CuAl4InO8 (space group R3m); HSEsol; elastic tensor component C33: 412.0 GPa; elastic tensor component C44: 80.40 GPa; Poisson's ratio (Voigt–Reuss–Hill average): 0.297; longitudinal acoustic velocity (polycrystalline average): 8.016 km/s; polycrystalline transverse sound velocity: 4.310 km/s; θD from the mean sound velocity: 670.4 K
CaMgSi (space group P4/nmm, No. 129); DFT (r2SCAN); elastic tensor component C33: 93.31 GPa; elastic tensor component C44: 41.00 GPa; Poisson's ratio (Voigt–Reuss–Hill average): 0.193; longitudinal acoustic velocity (polycrystalline average): 6.942 km/s; polycrystalline transverse sound velocity: 4.281 km/s; θD from the mean sound velocity: 492.3 K
HfPtGe2 (space group P4/nmm, No. 129); hybrid DFT (HSE06); elastic tensor component C33: 212.7 GPa; elastic tensor component C44: 81.11 GPa; Poisson's ratio (Voigt–Reuss–Hill average): 0.290; longitudinal acoustic velocity (polycrystalline average): 4.212 km/s; polycrystalline transverse sound velocity: 2.289 km/s; θD from the mean sound velocity: 295.6 K
Y6NbO12 (space group R-3, No. 148); DFT (PBEsol); elastic tensor component C33: 277.2 GPa; elastic tensor component C44: 57.66 GPa; Poisson's ratio (Voigt–Reuss–Hill average): 0.323; longitudinal acoustic velocity (polycrystalline average): 6.768 km/s; polycrystalline transverse sound velocity: 3.460 km/s; θD from the mean sound velocity: 487.3 K
ordered Rb2Se0.5Te0.5 (space group R-3m, No. 166); DFT (LDA); elastic tensor component C33: 24.59 GPa; elastic tensor component C44: 6.79 GPa; Poisson's ratio (Voigt–Reuss–Hill average): 0.351; longitudinal acoustic velocity (polycrystalline average): 2.740 km/s; polycrystalline transverse sound velocity: 1.311 km/s; θD from the mean sound velocity: 125.2 K
Pb5S3Se2 (space group R-3m); optB88-vdW; elastic tensor component C33: 73.67 GPa; elastic tensor component C44: 40.73 GPa; Poisson's ratio (Voigt–Reuss–Hill average): 0.255; longitudinal acoustic velocity (polycrystalline average): 3.441 km/s; polycrystalline transverse sound velocity: 1.974 km/s; θD from the mean sound velocity: 212.0 K
MgYPtGe2 (space group I-4m2); DFT (PBEsol); elastic tensor component C33: 189.1 GPa; elastic tensor component C44: 63.49 GPa; Poisson's ratio (Voigt–Reuss–Hill average): 0.280; longitudinal acoustic velocity (polycrystalline average): 4.694 km/s; polycrystalline transverse sound velocity: 2.593 km/s; θD from the mean sound velocity: 326.3 K
CdZn4STe4 (space group I-4); PBE0-1/3; elastic tensor component C33: 73.16 GPa; elastic tensor component C44: 32.13 GPa; Poisson's ratio (Voigt–Reuss–Hill average): 0.299; longitudinal acoustic velocity (polycrystalline average): 3.920 km/s; polycrystalline transverse sound velocity: 2.099 km/s; θD from the mean sound velocity: 230.4 K
Ta2Nb2CN (space group P3m1); DFT (PBEsol); elastic tensor component C33: 458.5 GPa; elastic tensor component C44: 109.5 GPa; Poisson's ratio (Voigt–Reuss–Hill average): 0.291; longitudinal acoustic velocity (polycrystalline average): 6.049 km/s; polycrystalline transverse sound velocity: 3.285 km/s; θD from the mean sound velocity: 458.1 K
CaMg2Cu2 (space group I4/mmm, No. 139); hybrid DFT (HSE06); elastic tensor component C33: 69.68 GPa; elastic tensor component C44: 21.08 GPa; Poisson's ratio (Voigt–Reuss–Hill average): 0.347; longitudinal acoustic velocity (polycrystalline average): 4.397 km/s; polycrystalline transverse sound velocity: 2.127 km/s; θD from the mean sound velocity: 257.1 K
LaAgMgAl4 (space group P4/mmm); DFT (PBEsol); elastic tensor component C33: 152.1 GPa; elastic tensor component C44: 41.15 GPa; Poisson's ratio (Voigt–Reuss–Hill average): 0.233; longitudinal acoustic velocity (polycrystalline average): 5.410 km/s; polycrystalline transverse sound velocity: 3.191 km/s; θD from the mean sound velocity: 382.6 K
Ga3AsSb2 (space group P3m1, No. 156); DFT (PBEsol); elastic tensor component C33: 114.5 GPa; elastic tensor component C44: 29.85 GPa; Poisson's ratio (Voigt–Reuss–Hill average): 0.255; Vickers hardness predicted by an empirical model: 4.976 GPa; longitudinal acoustic velocity (polycrystalline average): 4.271 km/s; polycrystalline transverse sound velocity: 2.450 km/s
TiNiGe (space group P-62m); DFT (PBEsol); elastic tensor component C33: 260.8 GPa; elastic tensor component C44: 114.9 GPa; Poisson's ratio (Voigt–Reuss–Hill average): 0.288; longitudinal acoustic velocity (polycrystalline average): 6.291 km/s; polycrystalline transverse sound velocity: 3.435 km/s; θD from the mean sound velocity: 479.1 K
TiMoRu3Ni3 (space group P4mm, No. 99); DFT (PBEsol); elastic tensor component C33: 360.7 GPa; elastic tensor component C44: 161.2 GPa; Poisson's ratio (Voigt–Reuss–Hill average): 0.295; longitudinal acoustic velocity (polycrystalline average): 6.445 km/s; polycrystalline transverse sound velocity: 3.474 km/s; θD from the mean sound velocity: 495.3 K
Na2CdPbO4 (space group I-42m); DFT (PBEsol); elastic tensor component C33: 77.81 GPa; elastic tensor component C44: 21.99 GPa; Poisson's ratio (Voigt–Reuss–Hill average): 0.411
SrSe (space group P63/mmc, No. 194); DFT (r2SCAN); elastic tensor component C33: 101.7 GPa; elastic tensor component C44: 28.37 GPa; Poisson's ratio (Voigt–Reuss–Hill average): 0.241; longitudinal acoustic velocity (polycrystalline average): 4.273 km/s; polycrystalline transverse sound velocity: 2.497 km/s; θD from the mean sound velocity: 261.5 K
SrYZn2Ga2 (space group P-3m1); DFT (r2SCAN); elastic tensor component C33: 74.44 GPa; elastic tensor component C44: 33.08 GPa; Poisson's ratio (Voigt–Reuss–Hill average): 0.204; longitudinal acoustic velocity (polycrystalline average): 4.518 km/s; polycrystalline transverse sound velocity: 2.753 km/s; θD from the mean sound velocity: 321.4 K
AlSiP (space group R3m, No. 160); DFT (r2SCAN); elastic tensor component C33: 198.5 GPa; elastic tensor component C44: 45.94 GPa; Poisson's ratio (Voigt–Reuss–Hill average): 0.245; Vickers hardness predicted by an empirical model: 8.446 GPa; longitudinal acoustic velocity (polycrystalline average): 8.437 km/s; polycrystalline transverse sound velocity: 4.902 km/s
InAlBAs3 (space group P3m1); DFT (PBEsol); elastic tensor component C33: 180.8 GPa; elastic tensor component C44: 32.64 GPa; Poisson's ratio (Voigt–Reuss–Hill average): 0.287; Vickers hardness predicted by an empirical model: 5.474 GPa; longitudinal acoustic velocity (polycrystalline average): 4.982 km/s; polycrystalline transverse sound velocity: 2.722 km/s
IrPd3Cu4 (space group P4/mmm, No. 123); DFT (PBEsol); elastic tensor component C33: 219.4 GPa; elastic tensor component C44: 103.7 GPa; Poisson's ratio (Voigt–Reuss–Hill average): 0.364; longitudinal acoustic velocity (polycrystalline average): 4.820 km/s; polycrystalline transverse sound velocity: 2.228 km/s; θD from the mean sound velocity: 318.1 K
TiMoS3Se (space group P3m1, No. 156); GFN1-xTB (tight binding) (remark: doubtful: it relaxed to a cell whose proportions differ from the given one's by over 8%); elastic tensor component C33: 83.38 GPa; elastic tensor component C44: 1.53 GPa; Poisson's ratio (Voigt–Reuss–Hill average): 0.365
LiAlSnS4 (space group I-4, No. 82); DFT (PBEsol); elastic tensor component C33: 43.58 GPa; elastic tensor component C44: 26.45 GPa; Poisson's ratio (Voigt–Reuss–Hill average): 0.264; longitudinal acoustic velocity (polycrystalline average): 4.035 km/s; polycrystalline transverse sound velocity: 2.284 km/s; θD from the mean sound velocity: 266.9 K
MoRh3Ga2 (space group P4/mmm); HSEsol; elastic tensor component C33: 378.4 GPa; elastic tensor component C44: 152.2 GPa; Poisson's ratio (Voigt–Reuss–Hill average): 0.286; longitudinal acoustic velocity (polycrystalline average): 6.277 km/s; polycrystalline transverse sound velocity: 3.434 km/s; θD from the mean sound velocity: 480.3 K
Co2AlGe2 (space group P-3m1); vdW-DF2; elastic tensor component C33: 217.7 GPa; elastic tensor component C44: 43.07 GPa; Poisson's ratio (Voigt–Reuss–Hill average): 0.310; longitudinal acoustic velocity (polycrystalline average): 5.007 km/s; polycrystalline transverse sound velocity: 2.628 km/s; θD from the mean sound velocity: 355.2 K
Ti2VMoN4 (space group P-6m2, No. 187); DFT (PBEsol); elastic tensor component C33: 762.0 GPa; elastic tensor component C44: 227.7 GPa; Poisson's ratio (Voigt–Reuss–Hill average): 0.223; longitudinal acoustic velocity (polycrystalline average): 9.615 km/s; polycrystalline transverse sound velocity: 5.739 km/s; θD from the mean sound velocity: 899.5 K
Hf3PtSe8 (space group P-3m1, No. 164); HSE06+D3(BJ); elastic tensor component C33: 56.63 GPa; elastic tensor component C44: 21.12 GPa; Poisson's ratio (Voigt–Reuss–Hill average): 0.213
CuGa3As2Se2 (space group P-4m2, No. 115); DFT (r2SCAN); elastic tensor component C33: 105.4 GPa; elastic tensor component C44: 48.68 GPa; Poisson's ratio (Voigt–Reuss–Hill average): 0.271; longitudinal acoustic velocity (polycrystalline average): 4.767 km/s; polycrystalline transverse sound velocity: 2.674 km/s; θD from the mean sound velocity: 314.6 K
CaNi2AgZn2 (space group P-3m1); DFT (PBEsol); elastic tensor component C33: 75.45 GPa; elastic tensor component C44: 32.70 GPa; Poisson's ratio (Voigt–Reuss–Hill average): 0.307; longitudinal acoustic velocity (polycrystalline average): 4.269 km/s; polycrystalline transverse sound velocity: 2.252 km/s; θD from the mean sound velocity: 296.4 K
Mo2ZrS3Te3 (space group P3m1); r²SCAN+rVV10; elastic tensor component C33: 41.69 GPa; elastic tensor component C44: 14.00 GPa; Poisson's ratio (Voigt–Reuss–Hill average): 0.239
AuIn4AlTe8 (space group P-42m, No. 111); DFT (PBEsol); elastic tensor component C33: 40.38 GPa; elastic tensor component C44: 18.91 GPa; Poisson's ratio (Voigt–Reuss–Hill average): 0.281; longitudinal acoustic velocity (polycrystalline average): 2.788 km/s; polycrystalline transverse sound velocity: 1.539 km/s; θD from the mean sound velocity: 158.5 K
CsRb2Cl3 (space group P-3m1); DFT (LDA); elastic tensor component C33: 27.21 GPa; elastic tensor component C44: 16.99 GPa; Poisson's ratio (Voigt–Reuss–Hill average): 0.314; longitudinal acoustic velocity (polycrystalline average): 3.182 km/s; polycrystalline transverse sound velocity: 1.658 km/s; θD from the mean sound velocity: 170.1 K
Ti4AlN2S (space group P-6m2, No. 187); hybrid DFT (HSE06); elastic tensor component C33: 350.2 GPa; elastic tensor component C44: 148.9 GPa; Poisson's ratio (Voigt–Reuss–Hill average): 0.219; longitudinal acoustic velocity (polycrystalline average): 8.624 km/s; polycrystalline transverse sound velocity: 5.172 km/s; θD from the mean sound velocity: 735.5 K